DFT results

| compound | symmetry | system | theory | remark | result |
|---|---|---|---|---|---|
| amorphous SiO$_{2}$ bearing 4.1 OH groups per square nanometer | - | C atom (in a molecule with no bond to the surface; bonded to H, C and N; one of 2 alike) of intact adsorbed imidazole, adsorbed at a surface density of 0.69 × 10¹⁴ per cm² | r2SCAN ΔSCF on r2SCAN+rVV10 geometries | not checked against measurements; one small patch, and a learned potential made the glass; the surface is metastable, as it has a lower form | core-level C 1s binding-energy shift (relative to C bonded to H, C and N in gaseous imidazole, 1.37 and 1.37 Å from its heavy neighbours) -0.06 eV; initial-state part of the C 1s shift (relative to C bonded to H, C and N in gaseous imidazole, 1.37 and 1.37 Å from its heavy neighbours) 0.72 eV; final-state (screening) part of the C 1s shift (relative to C bonded to H, C and N in gaseous imidazole, 1.37 and 1.37 Å from its heavy neighbours) -0.78 eV |
| unmodified copper (100) | - | ordered monolayer of the amine C8H19N (R-NH2 → RNH2*, R = octyl), coverage 3.94 molecules nm⁻², 1 per surface cell | optB88-vdW on rev-vdW-DF2 geometries | not checked against measurements | ΔE$_{rxn}$ per molecule (vs uncoated surface + gas, negative if favourable) -1.60 eV |
| interstitial C at the asymmetric 48.9° Σ51 (1 -4 0)/(-10 -2 7) grain boundary in bcc Mo | - | position 3 in the MLIP stability order of 123 sites (most stable = 1), coverage of 0.81 solute atoms per nm² | PBEsol + Landauer transport | the same calculation in r2SCAN missed its lab check on pure metals' clean boundaries | impurity-induced excess boundary resistance (resistance × area) 0.031 fΩ m²; area-normalized resistance 1.01 fΩ m²; ⟨R⟩ for electrons impinging from the (1 -4 0) grain 57.0 %; ⟨R⟩ for electrons impinging from the (-10 -2 7) grain 54.8 %; Landauer G/A 0.5522 ×10¹⁵ S/m² |
| the reaction cyclo[CCHCHCHCH]* → cyclo[CCCHCHCH]* + H* on Ni-terminated δ-Ni2Si(100) (axes b < a < c) | - | - | RPBE//rev-vdW-DF2 | not checked against measurements | surface reaction energy ΔE, each adsorbate in its own cell 0.29 eV |
| gas-phase reaction CoCp(CO) + Si(OH)(NH2)3 → CoH(OSi(NH2)3)Cp(CO) | - | second reactant: a molecular model of a silanol on nitride; surface modeled: silicon nitride | ωB97M-V//ωB97X-D3(BJ) | not checked against measurements | enthalpy of activation at 298 K (singlet pathway, from separated reactants) 97.1 kJ mol⁻¹ |
| NH$_{2}$/NH-terminated amorphous Si$_{3}$N$_{4}$ (4.3 NH$_{2}$/nm², 4.3 NH/nm²) | - | inhibitor layer of ethanol (bound by EtOH → C2H5O* + H*, opening a bond of the surface), lateral cell area: 1.16 nm² | optB88-vdW//r2SCAN+rVV10 | r2SCAN+rVV10 missed its lab check on layers' densities and losses; one more molecule would fit; one patch of a glass that a learned potential made; sensitive to the site; the slab has a lower form; this layer may not form | saturation coverage θ$_{sat}$ (filled until no sites remain or further molecules gain over 1.0 eV less than the first) 2.6 molecules per nm² |
| a-InGaZnO$_{4}$ cooled at a rate of 270 × 10¹² K/s | - | O atom (bonded to 1 In, 1 Ga and 1 Zn at 1.87 to 2.07 Å), sample 4, generated by quenching, no defect introduced | HSE06 on r2SCAN geometries | such values missed their lab check; a learned potential made the glass | C_Q(¹⁷O) 5.83 MHz |
| HF adsorbed on bare tetragonal W2N(001), of the β-Mo2N type | - | coverage 0.68 per nm², intact | vdW-DF2 | the same calculation in r2SCAN+rVV10 missed its lab check; the clean slab has a lower form in this method; the surface is metastable, as it has a lower form; at best metastable, as a reacted form is lower in r2SCAN+rVV10 | adsorption energy (negative if bound) -0.38 eV |
| reaction cyclo[C(CH2CH3)CH2CHCHCHCH]* → PhEt* + H* on Ru(10-15) | - | PhEt: ethylbenzene | harmonic transition-state theory on r2SCAN+rVV10//rev-vdW-DF2 | the same calculation in rev-vdW-DF2 missed its lab check on barriers | log10 k$_{f}$(200 °C) in s⁻¹ 8.6; log10 k$_{f}$(300 °C) in s⁻¹ 9.4; log10 k$_{f}$(400 °C) in s⁻¹ 10.0; log10 k$_{b}$ (s⁻¹ per site, unit coverages) at 300 °C 2.4 |
| third transition state in the aqueous cleavage of the Si-O bond of Si(OH)3-OB(OH)3⁻ (a cluster model of borosilicate glass) by F⁻ | - | 3 further explicit waters, etchant at 1 mol/L, associative path; at this point: Si-O breaks | B3LYP-D4/C-PCM | continuum solvation is poor at so high a charge | Si–O(leaving group) distance 2.189 Å; imaginary frequency magnitude 132 1/cm |
| amorphous HfO$_{2}$ surface bearing 6.7 OH groups per nm² | - | MoCl5 adsorbed, lateral cell area: 1.19 nm² | optB88-vdW//r2SCAN+rVV10 | not checked against measurements; includes a rearrangement of the surface; one patch of a glass that a learned potential made | adsorption energy for molecular (undissociated) adsorption, negative if favorable -2.71 eV |
| cubic Sc2O3 | Ia-3 | vacancy of Sc, in its lowest form at each charge | r²SCAN | the supercell may bias an open shell's anisotropy; not checked against measurements | minimum dE_f/dε over defect orientations for biaxial tensile strain in the (001) plane, charge state 0 -88 meV/%; maximum dE_f/dε over defect orientations for biaxial tensile strain in the (001) plane, charge state 0 9 meV/%; strain sensitivity of the defect formation energy under [110] uniaxial tensile stress, signed minimum over orientations (q = 0) -78 meV/%; strain derivative of the defect formation energy for uniaxial stress along [110] (tensile strain positive), charge state 0, maximum over defect orientations 84 meV/% |